Simulation summary

Calculations on La2Ni2SnSiN2 [P4mm, No. 99] (superlattice with a 1 + 1 repeat) with r²SCAN yield a calculated density of 7.096 g/cm³, an average nearest-neighbor distance of 2.163 Å, a lattice parameter along the a axis of 3.847 Å, a cell parameter along the c axis of 9.012 Å, a mean nearest-neighbour (NN) separation for silicon of 1.773 Å and a mean nearest-neighbour (NN) separation for tin of 2.188 Å. Calculations on Cs2MnCdBr6 [P-3m1, No. 164] (superlattice with a 1 + 1 repeat) with LDA yield a volume per atom of 30.6 Å3/atom.